Relaxed structures from a DFT study of these cases:
- a Si dangling bond (backed by three N) with added S near the interface of Si3N4 on the polar faces of GaN
- a Si dangling bond (backed by three N) near the interface of Si3N4 on the polar faces of GaN

They can include metastable forms and reference structures, such as a clean host or a free molecule. Learned potentials proposed many of the starting structures, and made any amorphous part.

A periodic cell (Ga75H20N146SSi50, charge -1), relaxed in r2SCAN:
292
Lattice="11.4786 0 0 -0.4415 11.4701 0 -0.2932 -0.2245 23.9293" pbc="T T T"
H 7.393 10.273 0.02
N 10.16 1.231 0.444
N 0.017 6.629 0.533
N 9.168 4.408 0.679
N 6.114 4.992 0.726
N 1.684 0.43 0.848
N 6.985 1.962 0.786
N 3.835 2.704 0.829
N 0.753 3.561 0.836
N 10.538 9.64 0.796
N 4.283 11.08 0.771
N 3.034 5.773 0.918
N 8.297 7.366 0.934
N 2.158 8.857 0.851
N 5.27 8.136 1.001
N 7.44 10.406 1.017
Ga 8.727 2.505 1.245
Ga 4.747 6.364 1.332
Ga 10.12 7.841 1.345
Ga 9.241 10.976 1.347
Ga 6.529 0.26 1.424
Ga 0.402 1.68 1.361
Ga 5.688 3.19 1.387
Ga 10.939 4.878 1.41
Ga 7.816 5.573 1.441
Ga 1.77 7.032 1.372
Ga 0.845 10.177 1.397
Ga 3.371 0.897 1.466
Ga 2.583 4.083 1.471
Ga 3.94 9.299 1.513
Ga 6.949 8.608 1.576
N 0.351 1.744 3.339
N 8.792 2.506 3.264
N 10.96 4.833 3.334
N 10.105 7.848 3.312
N 9.223 10.948 3.317
N 6.528 0.194 3.387
N 3.469 0.954 3.411
N 5.651 3.26 3.354
N 2.561 3.993 3.415
N 7.866 5.552 3.369
N 4.803 6.305 3.387
N 1.68 7.097 3.364
N 0.804 10.13 3.372
N 7.027 8.627 3.503
N 3.879 9.389 3.455
Ga 7.003 1.995 3.943
Ga 1.677 0.453 3.99
Ga 10.089 1.245 3.995
Ga 3.9 2.74 4.024
Ga 0.797 3.513 3.995
Ga 9.199 4.274 3.97
Ga 6.086 5.039 4.005
Ga 3.027 5.81 3.96
Ga -0.057 6.603 4.015
Ga 8.349 7.337 4.016
Ga 5.223 8.084 4.008
Ga 2.112 8.867 4.033
Ga 10.525 9.646 3.981
Ga 7.454 10.431 4.012
Ga 4.339 11.16 4.061
N 7.003 1.99 5.923
N 9.21 4.276 5.928
N 3.014 5.806 5.944
N 10.523 9.649 5.943
N 1.683 0.461 5.966
N 10.091 1.228 5.96
N 3.899 2.746 5.978
N 0.804 3.512 5.955
N 6.113 5.032 5.958
N -0.073 6.583 5.966
N 8.344 7.341 5.964
N 5.222 8.098 5.977
N 2.118 8.877 5.986
N 7.451 10.425 5.969
N 4.341 11.169 6.009
Ga 6.556 0.215 6.6
Ga 3.443 0.97 6.621
Ga 0.377 1.736 6.623
Ga 8.757 2.496 6.578
Ga 5.671 3.248 6.585
Ga 2.574 4.03 6.592
Ga 10.974 4.79 6.586
Ga 7.878 5.553 6.558
Ga 4.78 6.306 6.579
Ga 1.709 7.084 6.59
Ga 10.098 7.878 6.602
Ga 6.995 8.625 6.558
Ga 3.895 9.37 6.598
Ga 0.804 10.153 6.624
Ga 9.212 10.915 6.609
N 8.756 2.5 8.535
N 5.664 3.24 8.541
N 10.99 4.791 8.542
N 7.877 5.566 8.499
N 4.786 6.291 8.538
N 1.715 7.089 8.537
N 6.994 8.629 8.513
N 3.89 9.359 8.546
N 6.545 0.199 8.564
N 3.441 0.971 8.58
N 0.387 1.731 8.599
N 2.575 4.021 8.557
N 10.108 7.907 8.554
N 0.814 10.152 8.597
N 9.213 10.912 8.572
Ga 9.202 4.303 9.123
Ga -0.055 6.602 9.135
Ga 8.33 7.357 9.114
Ga 5.231 8.084 9.132
Ga 10.084 1.231 9.191
Ga 6.99 1.984 9.184
Ga 3.895 2.755 9.215
Ga 0.833 3.518 9.239
Ga 6.123 5.022 9.15
Ga 3.014 5.803 9.195
Ga 2.134 8.86 9.217
Ga 7.44 10.397 9.18
Ga 4.314 11.142 9.169
Ga 1.704 0.445 9.285
Ga 10.544 9.682 9.283
N 9.198 4.342 11.047
N 8.343 7.379 11.032
N 10.063 1.245 11.132
N 6.14 4.989 11.105
N 3.007 5.803 11.144
N -0.059 6.635 11.056
N 5.244 8.048 11.073
N 4.274 11.094 11.107
N 6.992 1.967 11.152
N 3.895 2.761 11.172
N 0.83 3.529 11.239
N 2.147 8.833 11.177
N 7.428 10.394 11.152
N 1.716 0.429 11.269
N 10.554 9.744 11.317
Ga 10.961 4.868 11.648
Ga 6.474 0.159 11.7
Ga 8.773 2.566 11.691
Ga 7.871 5.624 11.709
Ga 4.798 6.255 11.709
Ga 10.091 7.898 11.725
Ga 6.995 8.587 11.701
Ga 5.666 3.223 11.775
Ga 1.677 7.051 11.814
Ga 3.932 9.283 11.751
Ga 3.49 0.967 11.861
Ga 0.35 1.714 11.851
Ga 2.605 4.056 11.931
Ga 9.126 11.001 11.862
Ga 0.931 10.102 12.009
H 3.764 1.123 13.439
H 0.202 1.529 13.388
N 6.103 0.005 13.53
N 8.95 2.949 13.541
N 10.796 5.195 13.58
N 8.084 5.771 13.626
N 5.016 6.102 13.606
N 9.999 7.814 13.621
N 6.983 8.275 13.591
N 1.404 7.117 13.737
N 4.061 8.676 13.746
N 2.951 4.285 13.804
N 9.028 -0.008 13.921
N 5.579 3.138 13.863
H -0.011 4.532 13.999
N 1.572 9.799 13.955
H 6.55 3.387 14.085
Si 9.153 4.569 14.076
Si 8.403 7.414 14.141
H 4.258 9.612 14.133
Si 5.496 7.608 14.207
Si -0.217 6.831 14.259
H 0.463 2.664 14.448
Si 4.555 4.654 14.369
Si 2.39 8.318 14.489
H 9.322 10.961 14.472
Si 5.596 1.332 14.563
Si 6.958 11.177 14.598
Si 8.838 1.712 14.701
N 0.56 3.4 15.153
Si 0.895 10.583 15.243
N 7.258 1.372 15.264
Si 2.184 3.913 15.28
N 1.521 0.792 15.485
N 9.205 4.318 15.741
N 10.668 10.636 15.665
N 3.371 2.726 15.832
N 8.473 7.854 15.844
N 4.654 0.449 15.878
N 10.102 1.828 15.896
N 5.697 7.643 15.917
N 6.583 10.169 15.895
N -0.39 6.775 16.005
N 4.707 4.827 16.099
Si 10.618 3.452 16.167
N 2.809 8.012 16.174
Si -0.098 0.795 16.265
Si 3.021 1.165 16.258
H 9.043 5.103 16.359
N 1.968 5.247 16.419
Si 7.044 8.592 16.421
Si 9.803 7.569 16.892
Si 4.381 7.878 16.945
N 1.284 10.006 16.88
Si 5.261 10.846 16.888
Si 4.535 3.331 16.975
H 6.423 2.047 17.052
Si 0.506 5.743 17.146
Si 3.458 5.389 17.267
Si -0.365 10.185 17.285
N 4.24 9.572 17.499
N 11.076 4.198 17.606
Si 2.513 9.144 17.584
N 5.693 2.343 17.703
H 6.81 6.031 17.81
N 2.587 1.316 17.907
N 10.293 8.91 17.927
N -0.138 0.307 17.99
N 6.841 0.114 18.142
N 9.389 6.418 18.078
N 7.133 8.805 18.123
N 3.487 3.956 18.19
N 4.073 6.68 18.166
H 2.024 0.578 18.299
N 0.586 6.751 18.566
H 8.731 2.13 18.697
Si 7.91 5.974 18.783
Si 7.393 10.39 18.849
Si 2.681 2.69 18.926
Si 10.066 3.88 19.044
Si 5.909 1.26 19.132
N 9.656 2.198 19.112
N 8.366 4.417 19.332
N 2.094 8.833 19.32
Si 10.38 0.683 19.413
Si 10.564 6.491 19.362
N 8.994 10.678 19.497
Si 10.105 9.278 19.631
Si 6.52 8.179 19.658
Si 1.609 7.231 19.912
N 4.987 -0.115 19.962
N 1.329 2.997 19.976
N 5.49 4.759 20.046
N 3.871 2.219 20.055
N 10.943 4.959 20.065
Si 4.353 6.261 20.095
N 4.886 8.073 20.08
N 2.527 5.804 20.232
N 7.47 6.885 20.212
N 9.889 7.752 20.3
N 6.672 9.807 20.303
N 6.463 2.383 20.37
Si 7.118 3.991 20.415
N 2.132 0.29 20.498
Si 1.145 4.64 20.608
N -0.044 9.872 20.592
Si 1.695 10.03 20.566
Si 4.945 3.278 20.723
Si 4.757 9.718 20.705
Si 3.767 0.69 20.777
N 10.989 0.923 21.138
Si 1.131 1.578 21.056
H -0.401 10.687 21.108
Si 8.683 7.35 21.449
N 0.698 7.348 21.542
H 0.155 8.209 21.505
N 3.127 9.842 21.66
Si 7.367 10.102 21.858
N 8.363 0.286 22.154
N 7.335 4.304 22.156
N 0.766 4.811 22.319
N 9.532 6.014 22.344
S 4.887 6.546 22.323
N 8.255 8.758 22.294
N 4.539 3.527 22.371
N 5.512 10.014 22.43
H 7.561 0.814 22.522
N 4.057 0.892 22.456
Si 9.809 1.263 22.511
N 1.669 2.274 22.543
N 10.107 3.028 22.516
Si -0.168 6.224 22.639
Si 8.938 4.392 22.831
Si 5.715 4.722 22.905
H 5.438 9.094 22.916
Si 3.422 2.373 23.041
Si 0.376 3.342 23.044
Si 3.943 10.791 22.966
H 10.177 9.408 23.704
H 1.938 8.614 23.76
H 7.919 7.281 23.856

A periodic cell (Ga75H20N146SSi50, charge +1), relaxed in HSE06:
292
Lattice="11.4786 0 0 -0.4415 11.4701 0 -0.2932 -0.2245 23.9293" pbc="T T T"
H 7.279 10.346 0.019
N 10.134 1.213 0.44
N 0.003 6.626 0.53
N 9.169 4.401 0.692
N 6.117 5.024 0.743
N 6.968 1.975 0.809
N 0.733 3.549 0.841
N 10.523 9.634 0.793
N 4.289 11.089 0.799
N 1.669 0.425 0.857
N 3.795 2.701 0.859
N 3.029 5.769 0.901
N 8.289 7.372 0.927
N 2.151 8.858 0.853
N 5.247 8.118 0.997
N 7.411 10.412 1.014
Ga 8.717 2.498 1.261
Ga 9.222 10.969 1.341
Ga 0.381 1.668 1.373
Ga 5.664 3.186 1.401
Ga 10.935 4.872 1.424
Ga 4.721 6.283 1.437
Ga 1.756 7.027 1.375
Ga 10.119 7.84 1.357
Ga 0.821 10.179 1.411
Ga 6.53 0.282 1.47
Ga 3.343 0.899 1.492
Ga 2.549 4.082 1.487
Ga 7.836 5.577 1.46
Ga 3.885 9.35 1.548
Ga 6.996 8.632 1.592
N 0.341 1.742 3.342
N 8.784 2.507 3.269
N 10.955 4.836 3.339
N 10.095 7.849 3.314
N 9.21 10.942 3.309
N 6.522 0.202 3.412
N 3.461 0.951 3.424
N 5.639 3.272 3.359
N 2.551 4.003 3.421
N 7.863 5.556 3.376
N 4.8 6.322 3.4
N 1.676 7.096 3.358
N 0.801 10.128 3.375
N 6.999 8.624 3.488
N 3.889 9.378 3.452
Ga 1.666 0.454 4.005
Ga 10.079 1.242 4.002
Ga 6.998 2.008 3.961
Ga 3.889 2.743 4.036
Ga 0.786 3.51 4.008
Ga 9.198 4.272 3.983
Ga 6.09 5.037 4.025
Ga 3.008 5.811 3.989
Ga -0.065 6.604 4.023
Ga 8.343 7.339 4.027
Ga 2.103 8.865 4.043
Ga 10.518 9.649 3.988
Ga 7.448 10.437 4.027
Ga 5.22 8.09 4.07
Ga 4.334 11.168 4.081
N 7 1.997 5.929
N 9.209 4.28 5.931
N 10.521 9.654 5.941
N 1.68 0.465 5.97
N 10.086 1.231 5.96
N 3.897 2.751 5.981
N 0.801 3.515 5.957
N 6.11 5.038 5.962
N 3.014 5.811 5.951
N -0.073 6.587 5.965
N 8.339 7.349 5.963
N 5.221 8.103 6.001
N 2.121 8.881 5.983
N 7.448 10.425 5.971
N 4.338 11.17 6.015
Ga 6.555 0.221 6.606
Ga 3.439 0.976 6.63
Ga 0.373 1.74 6.63
Ga 8.756 2.5 6.586
Ga 5.667 3.251 6.595
Ga 2.57 4.03 6.601
Ga 10.973 4.793 6.592
Ga 7.88 5.557 6.564
Ga 4.777 6.304 6.598
Ga 1.705 7.089 6.597
Ga 10.099 7.883 6.602
Ga 7.001 8.632 6.579
Ga 3.888 9.379 6.617
Ga 0.801 10.159 6.626
Ga 9.212 10.92 6.616
N 8.759 2.504 8.538
N 5.666 3.244 8.544
N 10.993 4.795 8.542
N 7.883 5.57 8.498
N 4.788 6.294 8.544
N 1.717 7.094 8.536
N 10.111 7.913 8.548
N 7.001 8.637 8.521
N 6.549 0.208 8.564
N 3.445 0.979 8.582
N 0.389 1.739 8.598
N 2.578 4.025 8.558
N 3.892 9.367 8.555
N 0.814 10.16 8.591
N 9.216 10.92 8.573
Ga 9.208 4.306 9.125
Ga 6.131 5.024 9.148
Ga -0.055 6.606 9.129
Ga 8.339 7.359 9.111
Ga 5.237 8.088 9.126
Ga 10.09 1.238 9.194
Ga 6.995 1.992 9.187
Ga 3.897 2.762 9.222
Ga 0.838 3.523 9.243
Ga 3.014 5.805 9.193
Ga 2.13 8.869 9.211
Ga 7.444 10.411 9.181
Ga 4.32 11.155 9.172
Ga 1.706 0.454 9.28
Ga 10.546 9.687 9.279
N 9.209 4.343 11.049
N -0.057 6.637 11.046
N 8.358 7.379 11.026
N 10.077 1.253 11.135
N 6.152 4.992 11.098
N 3.01 5.81 11.14
N 5.258 8.052 11.062
N 4.286 11.108 11.109
N 7.001 1.979 11.156
N 3.904 2.773 11.181
N 0.844 3.54 11.243
N 2.143 8.846 11.168
N 7.435 10.413 11.153
N 1.723 0.441 11.257
N 10.558 9.749 11.312
Ga 10.97 4.872 11.643
Ga 6.481 0.176 11.705
Ga 8.785 2.569 11.693
Ga 7.883 5.624 11.7
Ga 4.804 6.253 11.677
Ga 10.104 7.901 11.718
Ga 7.017 8.598 11.667
Ga 3.936 9.292 11.701
Ga 5.675 3.234 11.769
Ga 1.674 7.06 11.786
Ga 9.139 11.01 11.847
Ga 3.493 0.974 11.864
Ga 0.365 1.725 11.85
Ga 2.617 4.069 11.937
Ga 0.929 10.125 11.993
H 3.731 1.133 13.447
H 0.248 1.535 13.4
N 6.128 0.071 13.547
N 8.981 2.947 13.545
N 10.818 5.193 13.581
N 8.1 5.76 13.619
N 5.036 6.106 13.575
N 10.012 7.806 13.616
N 7.016 8.285 13.556
N 1.398 7.142 13.706
N 4.069 8.698 13.681
N 2.976 4.309 13.827
N 9.048 0.014 13.936
N 5.6 3.167 13.896
N 1.568 9.846 13.949
H 0.009 4.531 13.996
H 6.573 3.427 14.093
Si 9.181 4.567 14.068
Si 8.419 7.4 14.113
Si 5.515 7.625 14.108
H 4.274 9.634 14.059
Si -0.207 6.828 14.253
Si 4.577 4.683 14.377
Si 2.379 8.364 14.401
H 0.529 2.672 14.479
H 9.337 10.976 14.479
Si 5.65 1.392 14.588
Si 6.982 11.22 14.602
Si 8.882 1.726 14.716
N 0.605 3.418 15.174
N 7.299 1.4 15.305
Si 2.215 3.958 15.304
Si 0.928 10.586 15.287
N 1.554 0.79 15.59
N 9.239 4.307 15.734
N 10.699 10.629 15.689
N 5.713 7.677 15.813
N 8.481 7.83 15.823
N 4.695 0.536 15.907
N 10.145 1.827 15.917
N 3.404 2.8 15.899
N 6.602 10.197 15.891
N -0.384 6.756 16.014
N 4.733 4.902 16.13
N 2.804 8.068 16.067
Si 10.654 3.45 16.163
Si -0.087 0.771 16.325
Si 3.055 1.231 16.31
Si 7.059 8.598 16.341
H 9.07 5.082 16.358
N 1.988 5.29 16.455
Si 4.377 8.071 16.702
Si 9.79 7.525 16.886
N 1.283 9.961 16.931
Si 5.279 10.897 16.867
H 6.444 2.102 17.043
Si 4.571 3.409 17.023
Si 0.497 5.731 17.165
Si 3.485 5.495 17.251
Si -0.371 10.135 17.302
N 4.242 9.631 17.462
N 11.085 4.18 17.62
Si 2.518 9.077 17.604
N 5.75 2.404 17.738
H 6.832 5.92 17.778
N 10.267 8.859 17.93
N -0.184 0.231 18.039
N 2.632 1.429 17.958
N 3.981 7.01 18.021
N 9.389 6.367 18.082
N 7.054 8.707 18.061
N 6.854 0.062 18.175
N 3.566 4.098 18.262
H 2.076 0.693 18.371
H 8.811 2.082 18.515
N 0.601 6.704 18.612
Si 7.921 5.878 18.771
Si 7.286 10.237 18.871
Si 2.693 2.809 18.971
Si 10.075 3.819 19.047
Si 5.997 1.28 19.096
N 9.639 2.137 19.102
N 4.792 7.055 19.214
N 8.361 4.334 19.347
N 2.154 8.772 19.348
Si 10.306 0.602 19.435
Si 10.554 6.458 19.377
Si 6.331 7.886 19.43
N 8.875 10.567 19.539
Si 10.064 9.219 19.626
N 4.936 0.074 19.876
N 1.253 2.99 19.95
Si 1.641 7.174 19.942
N 10.899 4.926 20.083
N 3.733 2.335 20.222
N 5.506 4.554 20.215
N 7.405 6.796 20.175
N 6.365 9.498 20.248
N 2.532 5.703 20.28
N 9.846 7.703 20.311
N 6.511 2.264 20.435
Si 4.332 5.82 20.373
N 2.089 0.267 20.479
Si 7.148 3.898 20.461
N -0.043 9.823 20.545
Si 1.705 10.012 20.517
Si 1.065 4.59 20.637
Si 3.68 0.751 20.784
Si 4.83 10.16 20.817
Si 5.014 3.085 20.898
Si 1.079 1.566 21.03
N 10.952 0.875 21.132
H -0.396 10.626 21.078
Si 8.607 7.297 21.416
H 0.156 8.165 21.45
N 0.696 7.304 21.527
N 3.236 9.902 21.58
Si 7.243 10.021 21.869
N 8.377 0.191 22.122
N 7.347 4.255 22.19
N 0.722 4.789 22.338
N 9.498 5.99 22.345
S 4.956 6.579 22.258
N 8.133 8.675 22.261
H 7.563 0.72 22.445
N 5.575 10.368 22.38
N 3.98 0.908 22.466
Si 9.786 1.206 22.51
N 1.622 2.267 22.526
N 10.084 2.986 22.52
N 4.575 3.495 22.496
Si -0.206 6.207 22.642
Si 8.952 4.362 22.855
Si 5.765 4.677 22.94
Si 4.054 10.865 23.006
Si 3.357 2.372 23.077
Si 0.331 3.313 23.055
H 10.181 9.404 23.704
H 7.939 7.301 23.848
H 1.922 8.628 23.765
H 4.965 7.931 23.908

A periodic cell (Ga75H20N146SSi50, charge +1), relaxed in HSE06:
292
Lattice="11.4786 0 0 -0.4415 11.4701 0 -0.2932 -0.2245 23.9293" pbc="T T T"
H 7.428 10.189 0.015
N 10.212 1.216 0.476
N 0.067 6.62 0.552
N 9.278 4.377 0.718
N 1.732 0.418 0.847
N 7.056 1.936 0.809
N 3.912 2.684 0.839
N 6.271 4.902 0.755
N 2.213 8.833 0.832
N 10.585 9.623 0.799
N 4.34 11.05 0.767
N 0.845 3.557 0.852
N 3.112 5.74 0.874
N 8.363 7.334 0.947
N 5.326 8.049 0.887
N 7.483 10.368 1.005
Ga 8.792 2.478 1.296
Ga 6.578 0.224 1.418
Ga 0.466 1.672 1.379
Ga 11.035 4.862 1.448
Ga 4.823 6.22 1.359
Ga 1.84 7.004 1.362
Ga 10.186 7.832 1.377
Ga 0.891 10.166 1.395
Ga 9.285 10.95 1.356
Ga 3.423 0.868 1.46
Ga 5.746 3.111 1.465
Ga 2.658 4.053 1.485
Ga 7.944 5.541 1.494
Ga 3.964 9.301 1.497
Ga 7.051 8.587 1.575
N 0.398 1.731 3.346
N 8.839 2.491 3.29
N 4.871 6.29 3.35
N 1.736 7.071 3.346
N 10.15 7.835 3.329
N 9.262 10.927 3.319
N 6.575 0.174 3.381
N 3.517 0.929 3.406
N 5.699 3.237 3.393
N 2.62 3.981 3.418
N 11.017 4.818 3.358
N 7.927 5.533 3.4
N 3.951 9.342 3.411
N 0.855 10.11 3.365
N 7.045 8.595 3.472
Ga 1.723 0.436 3.996
Ga 10.137 1.225 4.01
Ga 7.055 1.965 3.974
Ga 3.94 2.712 4.045
Ga 0.851 3.496 4.015
Ga 9.259 4.253 4.005
Ga 6.146 5.016 4.027
Ga 3.076 5.793 3.973
Ga -0.005 6.591 4.03
Ga 8.395 7.324 4.035
Ga 2.16 8.845 4.022
Ga 10.574 9.635 3.993
Ga 7.492 10.412 4.015
Ga 5.268 8.057 4.052
Ga 4.387 11.136 4.053
N 7.034 1.975 5.937
N 9.242 4.267 5.947
N 3.05 5.8 5.94
N 10.554 9.643 5.946
N 1.713 0.451 5.964
N 10.12 1.218 5.966
N 3.928 2.734 5.986
N 0.836 3.504 5.963
N 6.141 5.025 5.964
N -0.04 6.577 5.97
N 8.369 7.338 5.968
N 5.251 8.084 5.985
N 2.153 8.869 5.968
N 7.478 10.408 5.962
N 4.369 11.151 5.996
Ga 6.582 0.2 6.605
Ga 3.471 0.957 6.624
Ga 0.406 1.726 6.633
Ga 8.788 2.485 6.595
Ga 5.699 3.236 6.595
Ga 2.603 4.021 6.602
Ga 11.006 4.784 6.6
Ga 7.908 5.547 6.57
Ga 4.807 6.293 6.601
Ga 1.739 7.08 6.595
Ga 10.128 7.873 6.609
Ga 7.024 8.618 6.578
Ga 3.917 9.362 6.607
Ga 0.834 10.146 6.625
Ga 9.239 10.906 6.617
N 8.768 2.499 8.544
N 5.676 3.239 8.544
N 11 4.795 8.549
N 7.888 5.568 8.504
N 4.794 6.292 8.546
N 1.724 7.093 8.536
N 7.002 8.631 8.52
N 3.897 9.359 8.547
N 6.556 0.197 8.563
N 3.454 0.97 8.577
N 0.398 1.731 8.603
N 2.586 4.024 8.558
N 10.116 7.909 8.555
N 0.824 10.154 8.595
N 9.222 10.913 8.575
Ga 9.211 4.304 9.129
Ga -0.048 6.607 9.14
Ga 8.339 7.359 9.119
Ga 5.238 8.087 9.136
Ga 10.094 1.232 9.198
Ga 7 1.983 9.188
Ga 3.904 2.756 9.211
Ga 0.84 3.52 9.241
Ga 6.133 5.021 9.152
Ga 3.017 5.806 9.197
Ga 2.137 8.864 9.222
Ga 7.45 10.399 9.186
Ga 4.324 11.143 9.168
Ga 1.715 0.448 9.284
Ga 10.552 9.684 9.284
N 8.331 7.391 11.034
N 10.058 1.257 11.14
N 9.189 4.35 11.053
N 6.131 4.997 11.101
N 2.989 5.817 11.143
N -0.074 6.649 11.06
N 5.231 8.06 11.072
N 4.269 11.103 11.104
N 6.986 1.974 11.156
N 3.887 2.773 11.17
N 0.817 3.543 11.237
N 2.128 8.849 11.183
N 7.422 10.404 11.156
N 1.716 0.444 11.271
N 10.543 9.756 11.317
Ga 10.947 4.882 11.647
Ga 6.468 0.167 11.699
Ga 8.766 2.576 11.698
Ga 7.859 5.635 11.702
Ga 4.785 6.263 11.689
Ga 10.074 7.911 11.73
Ga 6.982 8.598 11.697
Ga 3.915 9.294 11.737
Ga 3.492 0.978 11.844
Ga 0.346 1.728 11.847
Ga 5.66 3.234 11.766
Ga 1.657 7.066 11.816
Ga 2.588 4.068 11.914
Ga 9.117 11.014 11.856
Ga 0.908 10.124 12.007
H 3.802 1.162 13.449
H 0.206 1.538 13.394
N 6.071 0.01 13.526
N 8.922 2.971 13.554
N 10.76 5.222 13.58
N 8.045 5.787 13.619
N 4.976 6.113 13.585
N 9.948 7.838 13.629
N 6.938 8.288 13.588
N 1.348 7.163 13.738
N 4.004 8.701 13.733
N 2.905 4.296 13.8
N 8.988 0.028 13.939
N 5.535 3.153 13.861
H -0.05 4.564 14.002
N 1.496 9.859 13.976
H 6.5 3.399 14.101
Si 9.12 4.596 14.069
Si 8.354 7.424 14.138
H 4.223 9.633 14.112
Si 5.443 7.623 14.173
Si 4.513 4.665 14.338
Si -0.27 6.857 14.259
H 0.407 2.688 14.442
Si 5.531 1.34 14.529
Si 2.319 8.382 14.466
H 9.278 11.006 14.496
Si 6.917 11.202 14.6
Si 8.783 1.738 14.709
N 0.509 3.421 15.149
N 7.197 1.392 15.261
Si 2.131 3.931 15.267
Si 0.826 10.636 15.277
N 1.467 0.842 15.55
N 9.17 4.368 15.741
N 10.601 10.706 15.706
N 8.41 7.851 15.849
N 4.598 0.48 15.872
N 10.028 1.875 15.94
N 3.313 2.78 15.869
N 5.625 7.665 15.887
N 6.534 10.18 15.887
N -0.458 6.785 16.016
Si 10.567 3.491 16.148
N 4.671 4.86 16.07
N 2.72 8.092 16.153
Si -0.156 0.858 16.305
Si 2.982 1.212 16.292
H 9.002 5.152 16.354
N 1.91 5.258 16.43
Si 6.98 8.597 16.404
Si 9.727 7.574 16.912
Si 4.301 7.982 16.855
N 1.195 10.071 16.924
Si 5.221 10.874 16.863
H 6.368 2.035 16.979
Si 4.518 3.371 16.954
Si 0.452 5.789 17.149
Si 3.422 5.416 17.187
Si -0.46 10.244 17.322
N 4.176 9.618 17.487
N 5.654 2.343 17.646
N 11.051 4.182 17.613
Si 2.44 9.204 17.579
N 2.589 1.408 17.949
H 6.712 5.858 17.936
N 10.206 8.941 17.939
N 11.225 0.39 18.041
N 6.818 0.115 18.122
N 9.3 6.406 18.099
N 3.982 6.755 18.051
N 7.041 8.785 18.116
N 3.573 4.064 18.245
H 2.059 0.671 18.387
H 8.841 2.132 18.575
N 0.486 6.819 18.554
Si 7.334 10.365 18.849
Si 7.849 5.905 18.873
Si 2.724 2.779 18.965
Si 5.837 1.246 19.051
Si 10.122 3.938 19.055
N 2.048 8.88 19.311
N 9.447 2.221 19.401
N 8.445 4.39 19.386
Si 10.482 6.528 19.36
Si 10.329 0.661 19.525
N 8.935 10.674 19.547
Si 6.463 8.145 19.666
Si 10.066 9.3 19.651
Si 4.05 6.461 19.765
N 4.947 -0.065 19.904
Si 1.445 7.351 19.924
N 1.344 3.08 19.987
N 3.917 2.349 20.112
N 10.952 5.016 20.079
N 4.814 8.038 20.148
N 6.429 2.458 20.208
N 2.411 5.962 20.208
N 7.462 6.891 20.224
N 9.854 7.779 20.329
N 6.623 9.768 20.29
N 2.156 0.361 20.485
Si 7.844 3.271 20.503
N 5.109 5.237 20.502
Si 1.134 4.716 20.618
N -0.044 9.918 20.564
Si 1.71 10.097 20.566
Si 5.028 3.456 20.718
Si 3.796 0.769 20.786
Si 4.757 9.763 20.757
Si 1.165 1.636 21.061
H -0.405 10.694 21.127
N 11.019 0.944 21.174
Si 8.64 7.372 21.473
N 0.634 7.423 21.58
H 0.079 8.275 21.572
N 3.119 9.862 21.645
Si 7.244 10.1 21.891
S 5.458 6.082 22.047
N 8.394 0.301 22.185
N 7.632 3.848 22.158
N 0.799 4.866 22.328
N 8.182 8.756 22.318
N 4.777 3.37 22.42
N 9.533 6.008 22.377
N 5.519 10.134 22.361
N 4.061 0.858 22.465
N 1.772 2.332 22.53
Si 9.868 1.235 22.579
N 10.265 3.009 22.554
H 7.644 0.779 22.701
Si -0.171 6.254 22.664
Si 9.126 4.339 22.889
Si 4.039 10.765 22.942
Si 6.056 4.322 22.995
Si 3.518 2.336 23.051
Si 0.495 3.372 23.065
H 1.971 8.611 23.741
H 10.212 9.385 23.711
H 5.068 7.918 23.801
H 8.014 7.239 23.866
